| crystal | case | method | remark | desorption energy of the volatile etch product [eV] |
|---|---|---|---|---|
| amorphous HfF4 | reaction Hf(C2H5)3* + F* → Hf vacancy + HfF(C2H5)3(g) at a top Hf atom (originally bonded to 6 F), periodic surface cell, 1.39 nm² in area | HSE06-D3(BJ)//r2SCAN+rVV10 | not checked against measurements; one site of one small amorphous model | 2.51 |
| (100) HfF4 surface | reaction HfI2* + 2 F* → Hf vacancy + HfF2I2(g) at a top Hf atom (originally bonded to 6 F), periodic surface cell, 1.52 nm² in area | r2SCAN+rVV10 | not checked against measurements; a state may be metastable | 3.43 |
| Al2O3(0001) (α phase, bare surface) | reaction AlCl3(NH3)* + 3 H* (on O) → Al vacancy holding 3 H + AlCl3(NH3)(g) at a top Al atom (originally bonded to 3 O), periodic surface cell, 1.37 nm² in area | ωB97M-V//r2SCAN+rVV10 | not checked against measurements; a state may be metastable | 2.86 |
| (10-14) NiCl2 surface | reaction Ni(hfac)2* → Ni vacancy + Ni(hfac)2(g) at a top Ni atom (originally bonded to 5 Cl), periodic surface cell, 1.44 nm² in area | ωB97M-V//r2SCAN+rVV10 | not checked against measurements; a structure isn't fully relaxed; another spin state is close in energy; crowded by its periodic images | 2.50 |